Relaxed structures from a DFT study of interstitial F at the Si core of the basal 30° Shockley partial in SiC (P63mc)

They can include metastable forms and reference structures, such as a clean host or a free molecule. Learned potentials proposed many of the starting structures, and made any amorphous part.

The defect in the dipole's cell (C448FSi448, net moment 1 μB), relaxed in r2SCAN:
897
Lattice="19.1785 -20.1684 -0.681 18.2296 20.1684 0.7312 0 0 12.3107" pbc="T T T"
Si 11.867 0.265 0.046
Si 20.813 -2.2 0.131
C 15.392 -0.33 0.086
C 17.271 -17.957 0.193
Si 20.837 -17.332 0.197
C 20.895 -5.354 0.241
Si 19.103 -4.729 0.228
C 19.048 -2.834 0.157
C 24.427 -2.8 0.18
Si 15.489 -2.219 0.193
Si 26.203 -2.137 0.177
C 15.553 -15.435 0.286
C 20.888 -15.441 0.25
Si 19.115 -14.808 0.261
C 19.142 -12.913 0.291
C 24.502 -12.926 0.315
Si 15.585 -12.289 0.325
Si 20.926 -12.289 0.292
C 15.592 -10.404 0.325
C 20.932 -10.398 0.303
Si 17.369 -9.772 0.302
Si 22.714 -9.762 0.323
C 17.361 -7.879 0.284
C 22.705 -7.861 0.317
Si 15.582 -7.261 0.299
Si 20.917 -7.244 0.283
C 15.561 -5.376 0.271
Si 13.781 -4.756 0.311
Si 24.471 -4.697 0.277
C 13.74 -2.863 0.276
Si 10.249 -2.318 0.337
C 13.806 -12.905 0.364
C 10.256 -10.392 0.426
C 26.288 -10.402 0.385
Si 12.036 -9.775 0.376
C 12.032 -7.893 0.356
Si 10.252 -7.286 0.417
Si 26.285 -7.21 0.393
C 10.249 -5.414 0.421
C 26.28 -5.297 0.358
Si 28.071 -9.767 0.452
C 28.066 -7.854 0.478
Si 8.479 -4.785 0.496
Si 29.893 -4.694 0.548
C 8.486 -2.907 0.536
C 31.672 -5.348 0.599
C 29.934 -2.789 0.61
Si 8.667 0.248 0.592
C 3.221 -2.845 0.667
Si 4.999 -2.222 0.651
Si 31.75 -2.19 0.695
C 5.075 -0.327 0.749
C 31.862 -0.295 0.841
Si 3.327 0.313 0.778
Si 35.425 0.321 0.839
Si 30.119 0.348 0.943
C 3.427 2.203 0.875
Si 7.051 2.788 0.938
C 8.847 2.115 0.99
C 30.194 2.238 1.029
Si 33.74 2.845 0.964
C 7.09 4.686 0.997
Si 5.304 5.339 0.965
Si 7.112 7.861 1.041
Si 28.467 2.939 1.147
Si 10.698 5.297 1.123
Si 32.018 5.373 1.07
C 10.69 7.212 1.124
F 27.567 0.439 1.223
C 28.482 4.803 1.159
Si 26.706 5.412 1.239
C 26.708 7.292 1.23
Si 12.472 7.853 1.206
Si 28.486 7.904 1.171
C 12.464 9.754 1.217
Si 24.926 10.399 1.227
C 24.929 12.28 1.223
Si 12.472 12.924 1.25
C 25.008 2.25 1.307
C 12.497 4.684 1.258
C 23.183 4.75 1.319
Si 16.076 5.349 1.327
Si 21.404 5.371 1.34
C 16.052 7.246 1.283
C 21.384 7.263 1.308
Si 17.828 7.876 1.304
Si 23.153 7.896 1.283
C 17.818 9.765 1.292
C 23.149 9.776 1.265
Si 14.248 10.39 1.262
Si 19.597 10.398 1.292
C 14.253 12.291 1.283
C 19.604 12.292 1.3
Si 17.828 12.914 1.309
Si 23.159 12.908 1.269
C 17.854 14.804 1.34
C 23.174 14.791 1.301
Si 16.082 15.438 1.34
Si 21.411 15.431 1.338
Si 25.089 0.352 1.419
C 14.339 2.19 1.422
C 19.704 2.215 1.425
Si 12.523 2.786 1.354
Si 17.916 2.837 1.425
Si 23.228 2.861 1.367
C 17.864 4.726 1.357
C 16.135 17.333 1.402
Si 17.925 17.963 1.419
C 23.349 -0.295 1.514
Si 19.802 0.32 1.531
C 18.006 19.859 1.496
C 18.055 -0.322 1.573
Si 14.45 0.298 1.599
C 19.933 -17.959 1.721
Si 18.169 -17.328 1.74
C 16.391 -2.846 1.731
C 21.727 -2.822 1.692
Si 18.147 -2.21 1.685
Si 23.499 -2.181 1.685
C 12.661 -0.352 1.694
C 18.216 -15.439 1.794
Si 16.447 -14.805 1.825
Si 21.793 -14.814 1.798
C 21.819 -12.915 1.829
Si 18.252 -12.29 1.835
C 18.26 -10.402 1.84
Si 20.038 -9.768 1.838
C 14.694 -7.881 1.847
C 20.03 -7.872 1.824
Si 18.247 -7.253 1.816
C 18.224 -5.365 1.779
C 23.58 -5.336 1.817
Si 16.44 -4.739 1.792
Si 21.78 -4.718 1.774
C 27.199 -2.707 1.816
Si 12.827 -2.234 1.807
C 16.472 -12.913 1.855
Si 12.923 -12.276 1.912
Si 23.607 -12.293 1.851
C 12.927 -10.398 1.906
C 23.61 -10.396 1.869
Si 14.702 -9.772 1.867
Si 25.394 -9.759 1.914
C 25.387 -7.847 1.92
Si 12.913 -7.266 1.883
Si 23.596 -7.231 1.86
C 12.893 -5.38 1.867
Si 11.113 -4.758 1.944
Si 27.189 -4.645 1.904
Si 9.364 -9.775 1.974
C 9.362 -7.899 1.962
Si 7.589 -7.277 2.022
Si 28.965 -7.221 2.035
C 7.598 -5.401 2.045
C 11.066 -2.832 1.951
C 28.974 -5.314 2.054
Si 5.839 -4.75 2.105
Si 7.665 -2.259 2.117
Si 32.583 -4.722 2.162
C 5.876 -2.856 2.164
C 32.635 -2.825 2.23
Si 2.349 -2.209 2.217
Si 29.052 -2.145 2.169
C 7.827 -0.367 2.196
Si 34.434 -2.201 2.268
C 2.422 -0.314 2.294
Si 0.67 0.319 2.317
Si 6.026 0.287 2.278
C 34.525 -0.306 2.364
Si 32.768 0.33 2.405
C 6.126 2.175 2.445
Si 4.345 2.82 2.43
C 29.303 -0.296 2.531
C 32.845 2.219 2.497
C 4.395 4.714 2.488
Si 9.78 2.727 2.62
Si 31.09 2.86 2.572
C 9.791 4.646 2.626
C 31.124 4.749 2.614
Si 8.001 5.31 2.56
C 8.008 7.222 2.585
C 27.61 2.394 2.737
Si 29.368 5.415 2.689
C 29.376 7.293 2.698
Si 9.792 7.85 2.653
C 9.787 9.756 2.68
Si 11.569 10.393 2.746
Si 25.846 2.918 2.829
C 25.822 4.792 2.799
Si 13.395 5.329 2.799
Si 24.052 5.398 2.844
C 13.375 7.231 2.76
C 18.721 7.255 2.849
C 24.041 7.283 2.819
Si 15.154 7.866 2.81
Si 20.493 7.884 2.845
Si 25.817 7.902 2.775
C 15.144 9.759 2.807
C 20.486 9.77 2.829
C 25.815 9.776 2.757
Si 16.926 10.394 2.829
Si 22.262 10.402 2.809
C 11.569 12.301 2.773
C 16.932 12.291 2.843
C 22.268 12.29 2.811
Si 15.153 12.915 2.832
Si 20.496 12.914 2.839
C 11.606 2.136 2.896
C 22.357 2.229 2.926
Si 15.238 2.824 2.949
Si 20.576 2.847 2.949
C 15.19 4.713 2.867
C 20.527 4.735 2.891
Si 18.745 5.36 2.888
C 15.179 14.807 2.864
C 20.518 14.801 2.871
Si 18.75 15.435 2.889
C 18.797 17.329 2.947
C 25.988 -0.263 3.026
Si 22.444 0.334 3.039
Si 27.667 0.557 3.023
C 17.036 2.206 2.973
C 15.401 -0.334 3.13
C 20.696 -0.312 3.087
Si 17.146 0.31 3.087
C 19.047 -2.834 3.238
Si 20.811 -2.199 3.211
C 17.272 -17.957 3.27
Si 20.838 -17.333 3.272
C 20.889 -15.442 3.327
Si 19.115 -14.809 3.338
C 15.562 -5.376 3.345
C 20.894 -5.354 3.32
Si 19.103 -4.729 3.307
C 13.741 -2.867 3.332
C 24.436 -2.795 3.261
Si 15.489 -2.223 3.257
Si 26.218 -2.125 3.286
Si 11.79 0.255 3.295
C 15.554 -15.434 3.363
C 13.806 -12.903 3.441
C 19.142 -12.913 3.369
C 24.5 -12.923 3.392
Si 15.585 -12.288 3.401
Si 20.926 -12.289 3.369
C 15.593 -10.403 3.4
C 20.932 -10.398 3.38
Si 17.369 -9.772 3.379
Si 22.714 -9.763 3.401
C 12.033 -7.892 3.433
C 17.362 -7.879 3.36
C 22.705 -7.863 3.395
Si 15.582 -7.261 3.376
Si 20.917 -7.245 3.361
C 26.281 -5.296 3.435
Si 13.782 -4.758 3.384
Si 24.474 -4.693 3.355
C 10.257 -10.389 3.504
C 26.288 -10.403 3.462
Si 12.037 -9.774 3.451
Si 28.071 -9.767 3.529
Si 10.252 -7.287 3.485
Si 26.285 -7.209 3.469
C 10.247 -5.416 3.492
C 28.066 -7.854 3.555
Si 8.476 -4.791 3.584
Si 29.898 -4.704 3.631
C 8.474 -2.917 3.646
Si 10.228 -2.317 3.598
C 31.676 -5.354 3.677
C 3.221 -2.844 3.738
C 29.946 -2.816 3.703
Si 5 -2.221 3.72
Si 31.759 -2.19 3.781
C 5.084 -0.327 3.792
Si 3.331 0.312 3.835
Si 8.593 0.263 3.841
C 31.904 -0.297 3.949
Si 35.428 0.321 3.917
C 3.429 2.202 3.949
Si 30.16 0.344 4.044
Si 7.036 2.803 4.024
Si 33.742 2.846 4.04
Si 5.3 5.344 4.043
C 8.812 2.139 4.086
C 30.212 2.243 4.122
C 7.082 4.696 4.076
Si 32.019 5.375 4.147
Si 7.111 7.861 4.119
C 10.217 -0.507 4.16
Si 28.483 2.959 4.245
Si 10.699 5.297 4.197
C 10.69 7.212 4.2
Si 28.488 7.906 4.249
C 12.502 4.688 4.329
C 28.494 4.825 4.25
Si 26.713 5.419 4.318
C 26.709 7.297 4.308
Si 12.473 7.852 4.283
C 12.465 9.753 4.294
C 23.15 9.777 4.342
Si 14.249 10.389 4.34
Si 24.927 10.4 4.304
C 24.929 12.281 4.299
Si 12.474 12.921 4.327
Si 23.159 12.909 4.345
C 24.99 2.256 4.395
Si 12.536 2.796 4.425
Si 23.22 2.866 4.447
C 17.863 4.725 4.435
C 23.179 4.754 4.398
Si 16.075 5.348 4.405
Si 21.403 5.373 4.418
C 16.051 7.245 4.361
C 21.383 7.265 4.386
Si 17.827 7.875 4.381
Si 23.153 7.897 4.36
C 17.818 9.764 4.37
Si 19.597 10.398 4.37
C 14.254 12.289 4.361
C 19.604 12.292 4.378
Si 17.828 12.914 4.387
C 17.854 14.804 4.418
C 23.175 14.792 4.374
Si 16.083 15.437 4.418
Si 21.411 15.431 4.413
Si 25.068 0.357 4.52
C 14.355 2.191 4.493
C 19.702 2.215 4.503
Si 17.913 2.835 4.503
C 16.136 17.333 4.479
Si 17.925 17.963 4.496
C 23.331 -0.295 4.594
Si 19.793 0.319 4.61
C 18.007 19.859 4.575
C 12.845 -0.367 4.75
C 18.038 -0.32 4.652
Si 14.534 0.297 4.661
C 19.936 -17.96 4.798
Si 18.171 -17.33 4.818
C 16.38 -2.843 4.81
C 21.726 -2.823 4.77
Si 18.14 -2.209 4.763
Si 23.495 -2.178 4.762
C 18.218 -15.439 4.872
Si 16.448 -14.805 4.902
Si 21.79 -14.811 4.876
C 16.471 -12.911 4.932
C 21.817 -12.913 4.907
Si 18.252 -12.289 4.912
Si 23.606 -12.293 4.929
C 18.259 -10.401 4.917
C 23.61 -10.396 4.947
Si 14.708 -9.776 4.944
Si 20.038 -9.768 4.916
C 14.706 -7.893 4.924
C 20.029 -7.872 4.902
Si 18.245 -7.253 4.894
Si 23.597 -7.231 4.937
C 12.927 -5.419 4.944
C 18.22 -5.364 4.857
C 23.58 -5.336 4.894
Si 16.435 -4.738 4.87
Si 21.78 -4.718 4.851
C 27.203 -2.729 4.898
Si 12.872 -2.261 4.881
Si 12.927 -12.27 4.991
C 12.93 -10.394 4.984
Si 25.394 -9.759 4.991
C 9.365 -7.89 5.04
C 25.388 -7.846 4.997
Si 12.93 -7.286 4.96
Si 11.153 -4.838 5.018
Si 27.191 -4.657 4.983
C 11.166 -3.009 5.02
Si 9.366 -9.77 5.052
Si 7.588 -7.278 5.101
Si 28.965 -7.227 5.113
C 7.59 -5.405 5.125
C 28.974 -5.325 5.133
Si 5.829 -4.756 5.184
Si 32.587 -4.727 5.24
C 5.844 -2.87 5.243
Si 7.602 -2.251 5.199
Si 29.041 -2.157 5.233
C 32.645 -2.832 5.309
Si 2.357 -2.209 5.294
Si 34.441 -2.202 5.347
C 7.614 -0.358 5.296
C 2.441 -0.313 5.37
C 34.546 -0.307 5.448
Si 0.679 0.317 5.394
Si 5.929 0.303 5.369
Si 32.798 0.331 5.484
C 6.101 2.189 5.525
Si 4.334 2.832 5.511
C 29.226 -0.285 5.555
C 32.858 2.222 5.578
Si 31.105 2.867 5.647
C 4.388 4.721 5.566
Si 8.002 5.311 5.637
Si 9.799 2.74 5.687
C 9.796 4.653 5.702
C 31.132 4.756 5.694
C 8.008 7.222 5.663
Si 9.793 7.849 5.731
C 27.598 2.399 5.788
Si 29.379 5.433 5.767
C 13.373 7.229 5.839
C 29.381 7.306 5.779
C 9.787 9.755 5.757
C 25.816 9.78 5.835
Si 11.57 10.392 5.824
C 10.243 -0.516 5.899
Si 25.838 2.931 5.898
C 15.188 4.713 5.947
C 25.822 4.801 5.875
Si 13.392 5.326 5.88
Si 24.051 5.402 5.92
C 18.721 7.255 5.927
C 24.042 7.286 5.897
Si 15.153 7.865 5.888
Si 20.493 7.884 5.923
Si 25.818 7.906 5.852
C 15.144 9.757 5.884
C 20.486 9.77 5.907
Si 16.926 10.393 5.906
Si 22.263 10.403 5.886
C 11.57 12.298 5.851
C 16.933 12.289 5.92
C 22.269 12.292 5.888
Si 15.155 12.913 5.909
Si 20.497 12.915 5.917
C 15.182 14.805 5.942
C 20.519 14.802 5.948
C 25.95 -0.284 6.045
Si 27.61 0.559 6.035
C 11.637 2.154 5.955
C 22.352 2.23 6.005
Si 15.233 2.823 6.029
Si 20.573 2.848 6.027
C 20.526 4.736 5.969
Si 18.744 5.361 5.966
Si 18.752 15.436 5.966
C 18.801 17.331 6.025
Si 22.44 0.335 6.115
C 17.032 2.206 6.055
C 15.391 -0.33 6.241
C 20.694 -0.312 6.166
Si 11.867 0.265 6.201
Si 17.14 0.311 6.184
C 17.277 -17.957 6.35
C 19.047 -2.835 6.313
C 24.431 -2.799 6.338
Si 15.488 -2.219 6.348
Si 20.811 -2.2 6.288
Si 20.837 -17.332 6.352
C 15.557 -15.433 6.442
C 20.888 -15.442 6.405
Si 19.114 -14.809 6.416
C 19.141 -12.913 6.447
Si 20.926 -12.289 6.447
C 17.362 -7.879 6.439
Si 20.917 -7.244 6.439
C 15.561 -5.375 6.427
C 20.894 -5.354 6.397
Si 19.102 -4.729 6.384
Si 24.472 -4.696 6.433
C 13.74 -2.863 6.431
Si 26.21 -2.134 6.35
C 13.808 -12.9 6.52
C 24.501 -12.926 6.47
Si 15.587 -12.287 6.481
C 15.593 -10.402 6.48
C 20.932 -10.398 6.458
C 26.287 -10.403 6.54
Si 12.037 -9.773 6.531
Si 17.37 -9.772 6.457
Si 22.714 -9.762 6.479
C 12.033 -7.891 6.512
C 22.705 -7.861 6.473
Si 15.582 -7.26 6.454
Si 26.284 -7.212 6.547
C 26.28 -5.299 6.514
Si 13.781 -4.756 6.467
Si 10.249 -2.318 6.492
C 10.257 -10.387 6.582
Si 28.07 -9.769 6.607
C 28.066 -7.857 6.633
Si 10.253 -7.285 6.572
C 10.249 -5.413 6.577
Si 8.479 -4.785 6.651
Si 29.899 -4.706 6.702
C 8.486 -2.906 6.691
Si 8.667 0.248 6.747
C 31.677 -5.355 6.754
C 3.221 -2.845 6.822
C 29.95 -2.813 6.767
Si 4.999 -2.222 6.806
Si 31.762 -2.194 6.85
C 5.075 -0.327 6.904
Si 3.327 0.312 6.934
C 31.901 -0.298 7.002
Si 35.434 0.321 6.998
C 3.426 2.203 7.03
Si 30.162 0.34 7.079
C 8.847 2.115 7.145
Si 7.05 2.788 7.094
Si 33.748 2.847 7.119
Si 5.303 5.338 7.12
C 30.211 2.243 7.185
C 7.09 4.685 7.152
Si 32.023 5.378 7.226
Si 7.111 7.861 7.196
Si 28.487 2.979 7.298
C 28.497 4.836 7.319
Si 10.697 5.297 7.278
C 10.69 7.212 7.28
Si 28.489 7.91 7.327
C 12.496 4.684 7.414
Si 26.714 5.423 7.392
C 16.052 7.246 7.439
C 26.71 7.3 7.385
Si 12.472 7.853 7.361
Si 23.153 7.897 7.438
C 12.465 9.753 7.372
C 17.818 9.765 7.448
C 23.149 9.777 7.42
Si 14.249 10.388 7.417
Si 19.597 10.399 7.447
Si 24.926 10.4 7.382
C 14.255 12.289 7.438
C 24.929 12.281 7.378
Si 12.474 12.92 7.405
Si 23.159 12.908 7.425
C 24.995 2.254 7.465
Si 12.523 2.786 7.509
Si 23.219 2.865 7.522
C 17.863 4.726 7.512
C 23.181 4.753 7.474
Si 16.075 5.35 7.482
Si 21.402 5.373 7.496
C 21.383 7.265 7.464
Si 17.827 7.876 7.459
C 19.604 12.292 7.455
Si 17.829 12.914 7.464
C 17.855 14.804 7.496
C 23.174 14.791 7.456
Si 16.084 15.437 7.496
Si 21.411 15.431 7.493
Si 25.075 0.356 7.58
C 14.339 2.19 7.577
C 19.699 2.216 7.58
Si 17.913 2.838 7.58
C 16.138 17.332 7.559
Si 17.927 17.963 7.575
C 18.049 -0.322 7.727
C 23.339 -0.294 7.675
Si 19.793 0.32 7.686
C 18.012 19.858 7.654
C 21.727 -2.822 7.848
Si 18.145 -2.211 7.84
Si 23.498 -2.179 7.84
C 12.661 -0.352 7.849
Si 14.449 0.298 7.755
C 19.934 -17.959 7.878
Si 18.17 -17.328 7.897
C 18.223 -5.365 7.935
Si 16.439 -4.74 7.948
Si 21.78 -4.718 7.929
C 16.39 -2.847 7.887
C 18.218 -15.439 7.951
Si 16.449 -14.805 7.981
Si 21.793 -14.815 7.954
C 16.472 -12.912 8.011
C 21.819 -12.916 7.984
Si 18.253 -12.289 7.991
Si 23.606 -12.293 8.006
C 18.26 -10.401 7.995
C 23.61 -10.396 8.024
Si 14.703 -9.77 8.022
Si 20.039 -9.768 7.994
C 14.695 -7.88 8.002
C 20.03 -7.872 7.98
Si 12.913 -7.266 8.039
Si 18.247 -7.253 7.972
Si 23.597 -7.23 8.016
C 12.893 -5.379 8.022
C 23.58 -5.334 7.974
C 27.209 -2.722 7.968
Si 12.827 -2.234 7.962
Si 12.927 -12.272 8.069
C 12.929 -10.395 8.062
Si 9.364 -9.774 8.13
Si 25.393 -9.76 8.069
C 9.362 -7.898 8.117
C 25.387 -7.848 8.075
Si 11.113 -4.758 8.099
Si 27.192 -4.656 8.058
C 11.066 -2.832 8.106
Si 7.589 -7.276 8.177
Si 28.965 -7.227 8.19
C 7.598 -5.401 8.2
C 28.976 -5.322 8.208
Si 5.838 -4.75 8.261
Si 32.585 -4.725 8.317
C 5.876 -2.856 8.319
Si 7.665 -2.259 8.273
Si 29.056 -2.161 8.297
C 32.64 -2.829 8.387
Si 2.35 -2.209 8.373
Si 34.439 -2.202 8.425
C 7.827 -0.367 8.351
Si 6.026 0.287 8.433
C 2.423 -0.314 8.451
C 34.536 -0.307 8.524
Si 0.672 0.319 8.475
Si 27.639 0.555 8.456
C 29.277 -0.294 8.606
Si 32.782 0.33 8.559
C 6.126 2.175 8.601
Si 4.345 2.82 8.586
C 4.395 4.713 8.643
C 32.854 2.221 8.653
Si 31.103 2.865 8.719
Si 8.001 5.31 8.715
C 8.008 7.222 8.74
C 27.621 2.374 8.849
Si 9.78 2.727 8.775
C 9.791 4.646 8.781
C 31.131 4.754 8.77
Si 29.377 5.429 8.845
Si 9.792 7.849 8.809
C 9.787 9.755 8.836
C 25.828 4.793 8.949
C 13.375 7.231 8.916
C 29.38 7.303 8.858
Si 25.818 7.904 8.93
C 25.815 9.778 8.913
Si 11.57 10.391 8.902
C 11.57 12.299 8.929
Si 25.85 2.92 8.97
C 15.19 4.713 9.022
C 20.524 4.737 9.046
Si 13.394 5.329 8.955
Si 18.743 5.361 9.044
Si 24.054 5.398 8.996
C 18.72 7.255 9.005
C 24.043 7.282 8.974
Si 15.154 7.865 8.966
Si 20.493 7.884 9
C 15.144 9.758 8.962
C 20.486 9.77 8.984
Si 16.926 10.393 8.984
Si 22.262 10.402 8.964
C 16.933 12.29 8.998
C 22.268 12.29 8.966
Si 15.154 12.913 8.987
Si 20.496 12.914 8.995
C 15.181 14.806 9.019
C 20.518 14.801 9.026
Si 18.751 15.435 9.045
C 26.052 -0.245 9.129
C 11.606 2.136 9.051
C 17.035 2.206 9.129
C 22.347 2.231 9.078
Si 15.237 2.824 9.105
Si 20.57 2.849 9.103
C 18.798 17.329 9.104
C 20.683 -0.312 9.239
Si 17.144 0.31 9.242
Si 22.424 0.336 9.187
C 15.399 -0.335 9.286
C 17.273 -17.957 9.428
Si 20.838 -17.333 9.428
C 19.045 -2.835 9.393
C 24.446 -2.785 9.414
Si 15.489 -2.223 9.413
Si 20.808 -2.199 9.365
Si 26.235 -2.117 9.428
C 15.555 -15.434 9.52
C 20.889 -15.442 9.483
Si 19.115 -14.809 9.494
C 19.142 -12.913 9.524
C 24.5 -12.923 9.547
Si 20.926 -12.289 9.525
C 20.932 -10.398 9.536
Si 17.369 -9.772 9.535
C 17.361 -7.88 9.516
Si 15.582 -7.261 9.531
Si 20.917 -7.245 9.517
C 15.562 -5.376 9.501
C 20.894 -5.354 9.475
Si 13.782 -4.758 9.539
Si 19.102 -4.73 9.463
Si 24.478 -4.689 9.509
C 13.741 -2.867 9.488
Si 11.79 0.255 9.45
C 13.807 -12.903 9.598
Si 15.586 -12.288 9.557
C 15.593 -10.404 9.555
C 26.288 -10.403 9.618
Si 12.037 -9.774 9.607
Si 22.714 -9.763 9.557
C 12.033 -7.892 9.589
C 22.705 -7.862 9.55
Si 10.252 -7.287 9.641
Si 26.285 -7.212 9.624
C 10.247 -5.416 9.647
C 26.282 -5.3 9.588
C 10.257 -10.389 9.661
Si 28.071 -9.768 9.684
C 28.067 -7.856 9.711
Si 8.476 -4.791 9.74
C 31.675 -5.353 9.832
Si 29.896 -4.705 9.78
C 8.474 -2.917 9.802
C 29.943 -2.81 9.845
Si 10.228 -2.317 9.753
C 3.222 -2.845 9.894
Si 5.001 -2.221 9.876
Si 31.756 -2.191 9.93
C 5.084 -0.327 9.948
Si 3.332 0.312 9.991
Si 8.593 0.263 9.997
C 31.878 -0.296 10.084
Si 35.428 0.321 10.076
Si 30.132 0.351 10.135
C 3.43 2.202 10.105
C 8.812 2.139 10.241
Si 7.036 2.803 10.179
Si 33.743 2.846 10.197
C 7.082 4.696 10.231
Si 5.3 5.344 10.199
C 10.217 -0.507 10.315
C 30.213 2.242 10.258
Si 32.02 5.375 10.304
Si 7.111 7.861 10.274
Si 28.489 2.951 10.355
C 28.492 4.815 10.391
Si 10.699 5.297 10.352
C 10.69 7.212 10.356
Si 12.473 7.852 10.439
Si 28.488 7.907 10.406
C 12.465 9.753 10.45
C 24.984 2.261 10.528
C 12.502 4.688 10.485
Si 26.713 5.417 10.469
C 16.051 7.245 10.517
C 21.383 7.265 10.541
C 26.71 7.295 10.463
Si 17.827 7.875 10.537
Si 23.154 7.896 10.515
C 17.818 9.765 10.526
C 23.15 9.776 10.498
Si 14.249 10.389 10.495
Si 19.597 10.398 10.525
Si 24.927 10.4 10.459
C 14.254 12.29 10.516
C 19.604 12.292 10.533
C 24.929 12.281 10.455
Si 12.473 12.921 10.482
Si 17.828 12.914 10.542
Si 23.159 12.909 10.501
C 23.175 14.792 10.529
Si 25.053 0.365 10.605
C 14.355 2.191 10.649
Si 12.536 2.796 10.58
Si 23.214 2.869 10.593
C 17.863 4.725 10.591
C 23.179 4.755 10.55
Si 16.074 5.348 10.561
Si 21.402 5.374 10.572
C 17.854 14.804 10.574
Si 16.083 15.437 10.574
Si 21.411 15.431 10.568
C 16.136 17.332 10.637
C 23.324 -0.293 10.722
C 19.7 2.215 10.66
Si 17.912 2.835 10.659
Si 17.925 17.963 10.653
C 18.007 19.859 10.733
C 18.036 -0.32 10.809
Si 14.534 0.297 10.817
Si 19.79 0.32 10.766
C 21.727 -2.822 10.922
Si 18.139 -2.209 10.918
Si 23.496 -2.176 10.911
C 12.845 -0.367 10.906
C 19.936 -17.96 10.955
Si 18.17 -17.329 10.974
C 18.218 -15.439 11.028
Si 21.79 -14.811 11.032
Si 18.245 -7.253 11.049
C 18.22 -5.364 11.013
C 23.581 -5.334 11.047
Si 16.434 -4.738 11.026
Si 21.781 -4.718 11.006
C 16.38 -2.843 10.966
C 27.202 -2.738 11.043
Si 12.872 -2.261 11.036
Si 16.448 -14.805 11.059
C 16.471 -12.912 11.089
C 21.818 -12.913 11.062
Si 12.924 -12.276 11.147
Si 18.252 -12.29 11.068
Si 23.606 -12.293 11.085
C 12.928 -10.398 11.139
C 18.259 -10.402 11.073
C 23.61 -10.396 11.103
Si 14.707 -9.778 11.1
Si 20.038 -9.768 11.071
Si 25.394 -9.759 11.147
C 14.705 -7.894 11.08
C 20.028 -7.872 11.057
Si 12.93 -7.286 11.116
Si 23.597 -7.23 11.092
C 12.927 -5.419 11.1
Si 27.189 -4.662 11.135
Si 9.365 -9.771 11.208
C 9.364 -7.891 11.196
C 25.388 -7.846 11.153
Si 11.153 -4.838 11.173
C 11.166 -3.009 11.176
Si 7.588 -7.278 11.256
Si 28.966 -7.225 11.268
C 7.59 -5.405 11.281
C 28.975 -5.321 11.286
Si 5.829 -4.756 11.339
Si 32.583 -4.723 11.394
C 5.844 -2.87 11.399
Si 7.602 -2.251 11.355
Si 29.028 -2.164 11.366
C 32.637 -2.827 11.463
Si 2.357 -2.209 11.45
Si 34.435 -2.202 11.502
C 7.615 -0.358 11.451
C 2.441 -0.313 11.526
Si 5.929 0.303 11.525
C 29.176 -0.272 11.621
C 34.527 -0.306 11.601
Si 0.679 0.318 11.551
Si 32.772 0.331 11.632
C 6.102 2.189 11.681
C 32.848 2.22 11.732
Si 4.335 2.832 11.666
C 4.389 4.721 11.722
Si 9.799 2.74 11.843
Si 31.095 2.86 11.798
C 31.126 4.748 11.848
Si 8.002 5.311 11.792
C 8.008 7.223 11.818
Si 27.557 0.535 11.892
C 27.594 2.362 11.882
C 9.796 4.653 11.858
Si 29.371 5.416 11.92
C 29.377 7.293 11.934
Si 9.793 7.849 11.886
C 9.787 9.755 11.913
Si 25.831 2.923 12.038
C 25.822 4.792 12.026
Si 13.392 5.326 12.036
C 13.373 7.229 11.995
Si 15.153 7.865 12.044
Si 25.818 7.903 12.008
C 15.143 9.758 12.04
C 25.816 9.778 11.991
Si 11.57 10.392 11.979
Si 22.263 10.402 12.042
C 11.57 12.3 12.006
C 22.269 12.291 12.044
C 10.244 -0.516 12.055
C 25.91 -0.295 12.107
C 11.637 2.154 12.111
C 15.188 4.713 12.103
C 20.527 4.735 12.124
Si 18.745 5.36 12.121
Si 24.05 5.398 12.074
C 18.721 7.255 12.082
C 24.042 7.282 12.052
Si 20.494 7.884 12.078
C 20.486 9.77 12.062
Si 16.925 10.393 12.062
C 16.932 12.29 12.076
Si 15.153 12.914 12.065
Si 20.496 12.915 12.072
C 15.18 14.806 12.097
C 20.519 14.802 12.104
Si 18.752 15.436 12.122
C 17.033 2.206 12.211
C 22.359 2.23 12.158
Si 15.234 2.823 12.185
Si 20.576 2.847 12.182
C 18.801 17.33 12.181
C 20.701 -0.312 12.318
Si 17.142 0.311 12.34
Si 22.449 0.336 12.263
